DFT (r2SCAN) predicts that a Si dangling bond (backed by two Si and one O) with added H near the interface of HfSiO4 on Si(001) (0.6 Å into the Si from interface 2, the lower (001) face of Si against HfSiO4) (remark: one site in one model; a lower structure may be missing; the same calculation in HSE06 missed its lab check) has a ΔE_rxn for passivation (ref. molecular H2, E_F at Si midgap, neg. = exothermic) of -1.17 eV.